formula	space group	case	theory	result
Hf2MoPt	P4/mmm, #123	-	DFT (PBEsol)	frequency of the lowest Γ-point optical mode (negative values denote imaginary frequencies) 84.76 cm^-1
Mg5STe4	Imm2, #44	-	PET-OMat-S+D3(BJ) (machine-learned potential)	frequency of the lowest Γ-point optical mode (negative values denote imaginary frequencies) 36.08 cm^-1
TaMnGa	I4mm, #107	-	DFT (PBEsol)	frequency of the lowest Γ-point optical mode (negative values denote imaginary frequencies) 157.6 cm^-1
BaHfS4	C2/c, #15	-	SevenNet-l3i5 (machine-learned potential)	frequency of the lowest Γ-point optical mode (negative values denote imaginary frequencies) 36.67 cm^-1
CoNi5	Amm2, #38	-	PET-OMat-S (machine-learned potential)	frequency of the lowest Γ-point optical mode (negative values denote imaginary frequencies) 117.7 cm^-1
C2H5N7O4	P2_1/c, #14	at 0.5 GPa	r2SCAN+D3(BJ)	frequency of the lowest Γ-point optical mode (negative values denote imaginary frequencies) 47.37 cm^-1
In2Al3N4P	I-4m2, #119	-	PET-OMAD-S (machine-learned potential)	frequency of the lowest Γ-point optical mode (negative values denote imaginary frequencies) 50.46 cm^-1
Pb2TeS	P4/mmm, #123	-	DFT (PBEsol)	frequency of the lowest Γ-point optical mode (negative values denote imaginary frequencies) -69.95 cm^-1
Ru7Pb3	C2/m, #12	-	DFT (PBEsol)	frequency of the lowest Γ-point optical mode (negative values denote imaginary frequencies) -106.2 cm^-1
Eu3ScPt4	P4/mmm, #123	-	DFT (PBEsol)	frequency of the lowest Γ-point optical mode (negative values denote imaginary frequencies) 36.36 cm^-1
Cu2ZnBr2I2	P1, #1	-	hybrid DFT (HSE06)	frequency of the lowest Γ-point optical mode (negative values denote imaginary frequencies) 48.80 cm^-1
NaVBr6	F-43m, #216	-	DFT (PBEsol)	frequency of the lowest Γ-point optical mode (negative values denote imaginary frequencies) -53.67 cm^-1; threshold energy for strong absorption (10 per micrometer) 0.655 eV; power reflection coefficient at 589 nm 6.738 %; refractive index at a wavelength of 589 nm 1.680; extinction coefficient κ (λ = 589 nm) 0.152; refractive index at a wavelength of 193 nm 1.664